{"compound": "Ta3Co2PtAu", "space_group": "Cmmm", "method": "r2SCAN", "atomic volume [Å³/atom]": 15.6}
{"compound": "Sr2BN2Cl", "space_group": "Pnma", "method": "r2SCAN", "net magnetic moment μ [μB per atom]": 0.00}
{"compound": "LiCrGeO4", "space_group": "P4_122", "method": "r²SCAN+U", "atomic volume [Å³/atom]": 9.6}
{"compound": "Ca3Mg5S8", "space_group": "R-3m", "method": "r2SCAN", "E_form [eV per atom]": -1.94}
{"compound": "Lu2Mg3O6", "space_group": "Fddd", "method": "r2SCAN", "net magnetic moment μ [μB per atom]": 0.00}
{"compound": "CaSn3F12", "space_group": "P1", "method": "r2SCAN", "B0 [GPa]": 7}
{"compound": "BaHf6Ta2Sb4S24", "space_group": "P-31m", "method": "r²SCAN, with faces that a learned potential relaxed and DFT didn't", "formation energy of a 5 nm nanoparticle from MLIP-relaxed slabs (no DFT relaxation) [eV per atom]": -1.187}
{"compound": "RhIn2Sn(1 1 1) surface", "space_group": "P4_2/mnm", "method": "r²SCAN+rVV10", "surface energy γ [J/m2]": 0.71}
{"compound": "CeFeGe2", "space_group": "P-1", "method": "r2SCAN", "maximum local magnetic moment [Bohr magnetons]": 2.28, "μ0M [T]": 0.00, "abs(P(EF)) [%]": 0.00}
{"compound": "Mn15FeV4N20", "space_group": "P4/m", "system": "compare: mixture", "method": "PBEsol", "GGA-PBEsol atomic volume [Å³/atom]": 8.43, "formation energy calculated with the PBEsol functional [eV per atom]": -0.451, "PBEsol max. site moment [Bohr magnetons]": 2.65}
{"compound": "PbTiO3 (PTO)", "space_group": "R-3", "measured": "PbTiO3 (tetragonal perovskite, P4mm): bulk modulus = 85.7 GPa (X-ray diffraction)", "method": "r2SCAN", "B0 [GPa]": 33}
{"compound": "Pt2AuSe6", "space_group": "C2/m", "system": "neutral Se vacancy, Se-rich", "method": "r²SCAN+rVV10", "ΔEf [eV]": 0.48}
{"compound": "MoS3", "space_group": "P21/m", "system": "(100) surface", "method": "r²SCAN+rVV10", "workfunction [eV]": 4.55}
{"compound": "HoVO4 (holmium orthovanadate)", "space_group": "I4_1/amd", "method": "r²SCAN+rVV10", "shear modulus G [GPa]": 56, "E [GPa]": 151}
{"compound": "Th2RhP", "space_group": "Cmcm", "method": "r2SCAN", "volumetric mass density [g/cm³]": 10.17, "formation energy with respect to competing phases [meV atom⁻¹]": 80, "cohesive energy (E_coh) [eV per atom]": 6.47, "DOS at the Fermi level [per eV per atom]": 0.67}
{"compound": "ZnGa2SnN4", "space_group": "Pmn2_1", "system": "N vacancy defect (Vac_{N})", "method": "a hydrogen-like model (on r²SCAN+rVV10's band mass)", "remark": "a hydrogen-like estimate", "EC − ED (DD-RSH-CAM) [eV]": 0.02, "ΔE between deepest V_anion level and nearest band edge (DD-RSH-CAM) [eV]": 0.02}
{"compound": "MoMn7Sb4(0 0 1) surface", "space_group": "P4mm", "system": "slab: large", "method": "learned potential, on a structure that it relaxed and DFT didn't", "hydrogen adsorption energy predicted by a machine-learning interatomic potential on a structure optimised by the potential rather than by DFT [eV]": -0.23, "nitrogen adsorption energy predicted by a machine-learning interatomic potential on a structure optimised by the potential rather than by DFT [eV]": 0.40, "adsorption energy of H relative to that of N from a machine-learned potential, on a structure relaxed with that potential rather than DFT [eV]": -0.63}
{"compound": "Zn3Al2Ge3As8", "space_group": "I-43m", "method": "r²SCAN+rVV10", "shear modulus G [GPa]": 42, "E [GPa]": 105}
{"compound": "samarium aluminate perovskite", "system": "H interstitial defect (H_{i})", "method": "r2SCAN", "remark": "4f moments left out", "H–host binding energy for a single guest atom [eV]": -3.63, "excess volume of the cell with one added H atom over the pristine cell [Å^3]": 5.0, "change in total magnetic moment of the cell on adding one H atom [Bohr magnetons]": 1}
{"compound": "LiCuZn4", "space_group": "Amm2", "method": "PBEsol", "E_form [eV per atom]": -0.13}
{"compound": "CdIr2Se4(2 1 0) surface", "space_group": "Fd-3m", "method": "r2SCAN", "remark": "may be polar", "surface energy γ [J/m2]": 0.97}
{"compound": "Rb2Co3Ni6In6Sn5", "space_group": "R-3m", "method": "r²SCAN+rVV10", "Wulff-averaged surface energy [J/m2]": 0.35, "fraction of the Wulff shape covered by the predominant {hkl} family [%]": 80, "Wulff shape flatness": 7.21, "Wulff shape elongation": 1, "Wulff shape sphericity Ψ": 0.52, "E_f of a 5 nm nanoparticle [eV per atom]": -0.052}
{"compound": "Sr4PtO6", "space_group": "R-3c", "system": "Ag substitutional on Sr (Ag_{Sr})", "method": "the study of a defect (r²SCAN, against HSE06's band edges)", "formation energy of the defect with the Fermi level at mid-gap, under growth conditions that favour it [eV]": -0.29}
{"compound": "GdCd7Zn8GeTe7Se8(01-18) surface", "space_group": "R3m", "method": "r²SCAN+rVV10", "surface energy γ [J/m2]": 0.49}
{"compound": "AgV2O6", "space_group": "P-1", "method": "r²SCAN+U+rVV10", "volumetric mass density [g/cm³]": 3.85, "formation energy with respect to competing phases [meV atom⁻¹]": 70}
{"compound": "YFe2O5", "space_group": "P-1", "method": "r²SCAN+U", "atomic volume [Å³/atom]": 11.7}
{"compound": "Ca7Mn8Si17O48", "space_group": "P1", "method": "r²SCAN+U", "B0 [GPa]": 99}
{"compound": "NaBiSe2", "space_group": "R-3m", "method": "DD-r²SCANH with spin-orbit coupling", "energy by which the lowest direct gap exceeds the band gap with the DD-r2SCANH functional [eV]": 0.07}
{"compound": "BaLaAlO4", "space_group": "Pnma", "method": "a calculation of effective masses (r²SCAN on HSE06's structure, without spin-orbit coupling)", "abs(Ec↑ − Ec↓) [eV]": 0.00, "vertical energy gap from the conduction band edge to the next band up [eV]": 0.65, "smallest energy separation to the next band among states near the valence band maximum [eV]": 0.00, "lowest hole effective mass in any crystal direction [m₀]": 1.21, "energy separation between the VBM and the opposite-spin valence band edge [eV]": 0.00, "energy separation to the next band at the valence band maximum [eV]": 0.00}
{"compound": "AcCu3(1 0 0) surface", "space_group": "Immm", "method": "r²SCAN+rVV10", "surface energy γ [J/m2]": 1.18}
{"compound": "alpha-magnesium sesquicarbide", "method": "r²SCAN+rVV10", "atomic volume [Å³/atom]": 12.4}
{"compound": "CdIn32Sn8S31", "space_group": "P1", "method": "r2SCAN", "atomic volume [Å³/atom]": 27.4}